Computed values

Crystal & Symmetry & Case & Method & Remark & Static dielectric constant κ & experiment \\
\hline
MgF2 & Fd-3m & - & PBEsol & - & 2.5 & MgF2 (P42/mnm): static permittivity = 5 (bulk value) \\
ordered ZrPtGe0.5Si0.5 & R3m & - & PBEsol & - & 20.5 & - \\
ordered Sr0.5Ca0.5SnO3 & Pmc21 & - & PBEsol & - & 17.7 & - \\
SiGe3S4Se4 & P1 & - & PBEsol & - & 9.9 & - \\
Na2CdGeS4 & I-4 & - & r2SCAN & - & 7.8 & - \\
Li4HgP2 & R-3m & - & PBEsol & - & 10.2 & - \\
Li2GaBTe4 & I-4 & - & r2SCAN & - & 9.0 & - \\
RbSr2O6I & R-3 & - & r²SCAN+D4 & - & 8.9 & - \\
Ba3Mg2CdO6 & C2 & - & PBEsol & - & 14.1 & - \\
Mg2Si2P3Bi & C2 & - & PBEsol & doubtful & 14.8 & - \\
TiGeO4 & Cmmm & - & PBEsol & doubtful: two programs disagree under PBEsol & 74.2 & - \\
YSeF & C2/m & - & r2SCAN & - & 14.8 & - \\
RbCaIrH6 & F-43m & - & PBEsol & - & 13.0 & - \\
Ag3PS4 & Pmn21 & +1% (100) biaxial strain, out-of-plane dimension fixed & r2SCAN & - & 9.4 & - \\
Mg3ZrTi2N6 & C2/m & - & PBEsol & doubtful & 578.9 & - \\
Sr3BSbO3 & P63/mmc & - & PBEsol & - & 12.1 & - \\
In3YSb2Te6 & Cm & - & r2SCAN & doubtful & 42.1 & - \\
ordered CsNa0.25Li0.75Se & I-42m & - & PBEsol & - & 9.6 & - \\
Rb2TiBrCl5 & I4mm & - & r2SCAN & - & 7.4 & - \\
Ag3NbS2TeSe & Cm & biaxial ε∥ = +2%, (001) plane & PBEsol & - & 6.4 & - \\
K6B2AsP3 & P1 & - & r2SCAN & - & 8.7 & - \\
Li2TiTeO6 & R3 & - & r²SCAN+D3(BJ)-ATM & - & 14.0 & - \\
MgGeP2O8 & C2/m & +2% uniaxial strain along [001] & r2SCAN & - & 9.1 & - \\
CdGaPSe & R3m & - & PBEsol & doubtful & 13.4 & - \\
ordered Al0.25Ga0.75P0.5Sb0.5 & C2 & biaxial ε∥ = -1%, (100) plane & r2SCAN & - & 13.0 & - \\
CaMg5P4 & P-3m1 & +0.8% biaxial strain in the (0001) plane & PBEsol & - & 18.5 & - \\
chalcopyrite ZnSiAs2 & I-42d & at 1.5 GPa & r2SCAN & - & 12.4 & - \\
RbKNaRhH6 & P3m1 & - & PBEsol & - & 6.2 & - \\
Rh2Bi2SeS & P21 & - & PBEsol & doubtful & 41.3 & - \\
BeZn4Se3Te2 & Imm2 & -1.5% axial strain in the [010] direction & r2SCAN & - & 9.7 & - \\
CsGaTe2 & C2/c & - & PBEsol & - & 10.7 & - \\
ordered BaSn0.75Ge0.25O3 & P1 & - & r2SCAN & - & 11.5 & - \\